Within PBEsol, a (100)-oriented surface of V<sub>5</sub>Pd<sub>7</sub> (C2/m) (4.1 Å film) (remark: doubtful) is found to have a density of states within about 0.2 eV of the Fermi energy of 1.206 states/eV per atom, an electron spin polarization in an energy window around E<sub>F</sub> of 6.37 % and a maximum local spin moment of 1.520 Bohr magnetons.

Within r²SCAN, a neutral indium monovacancy (site 2 of 2) in InGaBAs<sub>3</sub> (P1) (24-atom cell, from the pure elements) (remark: doubtful) is found to have an E<sub>form</sub> of 2.0 eV.

Within PBEsol, chlorine incorporated on the selenium sublattice (site 2 of 5) in Cd<sub>5</sub>ZnSe<sub>5</sub>Te (P1) (1 in 10) is found to have a calculated largest energy gap near the Fermi level of 0.493 eV and a calculated ε(lowest unoccupied) − ε(highest occupied) of 0.000 eV.

A (110)-oriented surface of barium chromate (I4<sub>1</sub>/amd) (8.3 Å film) was studied in HSE06, where its E<sub>surf</sub> equals 0.3 J/m².

Within r²SCAN, Y<sub>8</sub>CoIr<sub>3</sub>Pd<sub>2</sub> (Pm) is found to have a cell volume per atom of 23 A^3/atom.

Barium incorporated on the titanium sublattice in tetragonal strontium titanate (1 in 8) was studied in PBEsol, where its substitution energy equals 10.0 eV.

Within HSE06, GaAlP<sub>2</sub> (C2/m) is found to have a cell volume per atom of 21 A^3/atom.

Within PBEsol, a neutral aluminum-on-silicon antisite defect in ScAl<sub>2</sub>Si (I-4m2) (36-atom cell) is found to have a density of states within about 0.4 eV of the Fermi energy of 0.377 states/eV per atom.

BaSrZnSeO<sub>6</sub> (F-43m) was studied in RPA@r2SCAN, where its formation energy from the elements equals -2.0 eV atom⁻¹.

A neutral N vacancy in LaZnAsN (P63mc) (32-atom cell) was studied in r²SCAN, where its displacement d<sub>max</sub> of the most displaced host atom equals 0.595 Å.

Within r²SCAN, the (010) surface of WMoGeSi3 (Cmcm) (4.0 Å film) is found to have a density of states within about 0.2 eV of the Fermi energy of 0.903 states/eV per atom.

Within r2SCAN+D3(BJ), SnGeSe<sub>4</sub> (P-42c) is found to have a cell volume per atom of 29 A^3/atom.

Within r²SCAN, beryllium incorporated on the platinum sublattice in half-Heusler TiPtGe (1 in 8) is found to have a lattice parameter a of 5.913 Å, an average of the 8 shortest interatomic distances from the doping site of 2.472 Å and a relative change in mean atomic volume of -1.705 %.

Magnesium incorporated on the niobium sublattice in rhombohedral perovskite potassium niobate (25% Mg) was studied in PBEsol+SOC, where its calculated largest energy gap near the Fermi level equals 2.205 eV and its calculated ε(lowest unoccupied) − ε(highest occupied) equals 0.303 eV.

A (010)-oriented surface of Ba<sub>2</sub>HfOS<sub>3</sub> (Immm) (10.0 Å film) was studied in r²SCAN, where its E<sub>surf</sub> equals 0.7 J/m².

Tantalum incorporated on the nickel sublattice in 2H-barium nickelate (P6<sub>3</sub>/mmc) (1 in 6) was studied in r²SCAN, where its M<sub>tot</sub> per cell equals 1 Bohr magnetons and its maximum local spin moment equals 0.472 Bohr magnetons.

Within PBEsol, selenium incorporated on the iodine sublattice in Sr<sub>2</sub>H<sub>2</sub>BrI (P4mm) (1 in 8) is found to have a M<sub>tot</sub> per cell of 1 Bohr magnetons and a maximum local spin moment of 0.476 Bohr magnetons.

Within optB88-vdW, niobium incorporated on the hafnium sublattice in Hf<sub>2</sub>Cr<sub>3</sub>Si (P6<sub>3</sub>/mmc) (1 in 12) is found to have a density of states within about 0.4 eV of the Fermi energy of 0.872 states/eV per atom.

Na<sub>2</sub>LaSbTe<sub>2</sub>S<sub>2</sub> (P2/m) was studied in LDA, where its formation energy from the elements equals -1.1 eV atom⁻¹.

A neutral vanadium self-interstitial in Ti<sub>5</sub>VAlC<sub>3</sub> (R3m) (40-atom cell, from the pure elements) was studied in PBEsol (remark: doubtful: the cells may differ in a second way, such as a distortion that only some of them made, so their differences needn't come from the stated change), where its E<sub>form</sub> equals 3.3 eV.

Within r²SCAN, a neutral germanium monovacancy in Ag<sub>3</sub>GeS<sub>4</sub> (I-42m) (32-atom cell, from the pure elements) is found to have an E<sub>form</sub> of 4.7 eV.

A (100)-oriented surface of AuAg<sub>2</sub>SiSe<sub>4</sub> (I-42m) (14.4 Å film) was studied in PET-MAD-S 1.6 (machine-learned potential), where its E<sub>surf</sub> equals 0.3 J/m².

Within PBEsol, AuSnSb (P213) is found to have a cell volume per atom of 24 A^3/atom.

Within r²SCAN, Cs<sub>2</sub>KLi<sub>3</sub>Se<sub>3</sub>O<sub>12</sub> (Imm2) (remark: doubtful: the cell and its end members may not have kept one structure) is found to have a mixing energy relative to CsLiSeO<sub>4</sub> and KLiSeO<sub>4</sub> in the F-43m structure of 0.151 meV per atom.